The recoil ejection of Pd from the surface of clean Pd(110) surface (kick along the outward normal to the Pd atom, which has 7 Pd-Pd bonds to the surface and is outermost, 0.86 nm² cell at 0 K, one trajectory after a recoil of 5.061 eV) was studied in r²SCAN molecular dynamics, where its peak restoring force on Pd equals 1.84 eV/Å, its outward normal displacement of Pd at peak force equals 0.87 angstrom, its outgoing angle θ_out measured from the normal as the Pd gets clear of the surface equals 0 deg, its lateral kinetic energy of the Pd atom as it clears the surface equals 0.00 eV, its lattice kinetic energy as the departing Pd atom clears the slab equals 0.18 eV and its largest substrate-atom displacement u_max at the instant the emitted Pd gets clear equals 0.17 angstrom.